Computed values

| Formula | Symmetry | System | Functional | Remark | Result |
|---|---|---|---|---|---|
| ScCu9Ga2 | R-3m, No. 166 | indium dopant on a gallium site (InGa), site fraction 1/8 | PBEsol | - | average DOS within approximately ±0.4 eV of the Fermi level 0.475 states/eV per atom |
| YScPt2 | P2_1/m, No. 11 | palladium dopant on a platinum site (PdPt) (10-fold site), site fraction 1/16 | PBEsol | - | average DOS within approximately ±0.4 eV of the Fermi level 0.537 states/eV per atom |
| ScHf3Ir12 | P4/mmm, No. 123 | neutral iridium monovacancy (VIr) (site 4 of 5), periodic cell with 32 atoms | r2SCAN | - | average DOS within approximately ±0.4 eV of the Fermi level 0.786 states/eV per atom |
| TaPt6Ga | P4/mmm, No. 123 | neutral platinum monovacancy (VPt) (next to 4 Ga and 8 Pt), periodic cell with 32 atoms | PBEsol | - | average DOS within approximately ±0.4 eV of the Fermi level 0.338 states/eV per atom |
| Ca3PdGa3Ge2 | P31m | neutral Pd-on-Ge antisite, 54-atom cell | PBEsol | - | average DOS within approximately ±0.4 eV of the Fermi level 0.344 states/eV per atom |
| Ta3NbMoS10 | Cm, No. 8 | - | HSE06+D3(BJ) | doubtful: the average over energy may be far from the value at the Fermi level itself, and can even change the other way | average DOS within approximately ±0.4 eV of the Fermi level 0.438 states/eV per atom |
| Ag5In | R3m, No. 160 | mercury dopant on an indium site (HgIn), site fraction 1/4 | r2SCAN+rVV10+SOC | doubtful | average DOS within approximately ±0.4 eV of the Fermi level 0.267 states/eV per atom |
| CoPdGe4 | R-3m, No. 166 | - | r2SCAN-L | - | average DOS within approximately ±0.4 eV of the Fermi level 0.385 states/eV per atom |
| PtGe2(110) surface | Pnnm, No. 58 | 8.5 Å slab | HSE06 | - | average DOS within approximately ±0.4 eV of the Fermi level 0.266 states/eV per atom |
| InGaAlSb3 | Amm2, No. 38 | - | MVS | - | average DOS within approximately ±0.4 eV of the Fermi level 0.271 states/eV per atom |
| Ti6InBi | Pm-3, No. 200 | neutral bismuth monovacancy (VBi), periodic cell with 32 atoms | PBEsol | - | average DOS within approximately ±0.4 eV of the Fermi level 1.544 states/eV per atom |
| Ti2Ni3CuAl2 | P3m1 | Pd substituting for Ni (next to 3 Al, 1 Cu, 3 Ni and 4 Ti), 1 in 12 | GAM | - | average DOS within approximately ±0.4 eV of the Fermi level 0.720 states/eV per atom |
| Ti5PdSb2 | C2/c, No. 15 | niobium dopant on a titanium site (NbTi) (6-fold site), site fraction 1/20 | HSE06 | - | average DOS within approximately ±0.4 eV of the Fermi level 0.780 states/eV per atom |
| LaCoAl | Pbcm, No. 57 | - | r2SCAN+rVV10 | - | average DOS within approximately ±0.4 eV of the Fermi level 0.694 states/eV per atom |
| Sn2Ge3C | Cm | neutral C vacancy, 30-atom cell | r2SCAN | - | average DOS within approximately ±0.4 eV of the Fermi level 0.235 states/eV per atom |
| L21 Co2MnGa | - | arsenic dopant on a manganese site (AsMn), with 25% arsenic | HSE06 | - | average DOS within approximately ±0.4 eV of the Fermi level 0.461 states/eV per atom; spin polarization around the Fermi energy -51.63 %; net spin magnetic moment per cell 24.31 μ_B; largest on-site spin moment 3.944 μ_B |
| Y3NiPtAg3 | P-62c, No. 190 | - | PBEsol | - | average DOS within approximately ±0.4 eV of the Fermi level 0.613 states/eV per atom; mixing energy relative to Y3Pt2Ag3 and Y3Ni2Ag3 in the P-62m structure 4.894 meV per atom |
| Hf4GaGeC2 | P-6m2, No. 187 | zirconium dopant on a hafnium site (ZrHf) (site 2 of 2), site fraction 1/16 | HSE06 | - | average DOS within approximately ±0.4 eV of the Fermi level 0.268 states/eV per atom |
| Ti3PtSi4 | Pm, No. 6 | molybdenum dopant on a titanium site (MoTi) (site 3 of 3), site fraction 1/12 | HSE06 | - | average DOS within approximately ±0.4 eV of the Fermi level 0.395 states/eV per atom |
| MgPt4Zn2Ge | P4/mmm, No. 123 | nickel dopant on a zinc site (NiZn) (next to 4 Ge and 8 Pt), with 25% nickel | r2SCAN+SOC | - | average DOS within approximately ±0.4 eV of the Fermi level 0.328 states/eV per atom; net spin magnetic moment per cell 0.745 μ_B; largest on-site spin moment 0.612 μ_B; largest single-atom μ_orb (magnitude) 0.032 μ_B |
| MnP-type PtSi | - | rhodium dopant on a platinum site (RhPt), with 25% rhodium | LDA | - | average DOS within approximately ±0.4 eV of the Fermi level 0.238 states/eV per atom |
| alpha-TiCr2 | - | lithium dopant on a titanium site (LiTi), site fraction 1/8 | r2SCAN+rVV10 | - | average DOS within approximately ±0.4 eV of the Fermi level 0.855 states/eV per atom |
| TiCu2Al | P6_3/mmc, No. 194 | - | HSE06 | - | average DOS within approximately ±0.4 eV of the Fermi level 0.319 states/eV per atom |
| Ti8InPbSn2 | Imm2, No. 44 | - | PBEsol | - | average DOS within approximately ±0.4 eV of the Fermi level 1.012 states/eV per atom; mixing energy relative to Ti4PbSn and Ti4InSn in the P-6m2 structure -3.277 meV per atom |
| Pd4GaAl3 | R3, No. 146 | neutral gallium monovacancy (VGa), periodic cell with 32 atoms | PBEsol | - | average DOS within approximately ±0.4 eV of the Fermi level 0.357 states/eV per atom |
| Ni2AuSn4 | R-3m, No. 166 | palladium dopant on a tin site (PdSn) (10-fold site), site fraction 1/16 | HSE06 | - | average DOS within approximately ±0.4 eV of the Fermi level 0.294 states/eV per atom |
| TaIrAl | P-62m, No. 189 | neutral tantalum antisite on the aluminum site (TaAl), periodic cell with 27 atoms | r2SCAN | - | average DOS within approximately ±0.4 eV of the Fermi level 0.455 states/eV per atom |
| Ca2CuS3 | C2/m | - | HSE06 | - | average DOS within approximately ±0.4 eV of the Fermi level 0.098 states/eV per atom |
| ZrRh2Cu | P4/mmm | - | r2SCAN | - | average DOS within approximately ±0.4 eV of the Fermi level 0.784 states/eV per atom |
| Ti2RhSi2 | P4/mbm, No. 127 | arsenic dopant on a silicon site (AsSi), site fraction 1/12 | MS-PBEl | - | average DOS within approximately ±0.4 eV of the Fermi level 0.500 states/eV per atom |
| Zr8C4O3 | C2/m, No. 12 | - | HSE12s+SOC | - | average DOS within approximately ±0.4 eV of the Fermi level 0.290 states/eV per atom |
| CrHfCN | P3m1, No. 156 | neutral hafnium monovacancy (VHf) (next to 6 N), periodic cell with 48 atoms | r2SCAN+rVV10 | - | average DOS within approximately ±0.4 eV of the Fermi level 0.336 states/eV per atom; spin polarization around the Fermi energy 72.85 %; net spin magnetic moment per cell 30.17 μ_B; largest on-site spin moment 2.482 μ_B |